DFT results

Q: What does PBE0 give for NaAlSi8(CN2)6N8 (P2)?
A: The volume is 13.5 Å³/atom.

Task: estimate the HSE06 hybrid DFT result for Mn3TaO8 (P1).
Answer: volume 9.9 Å³/atom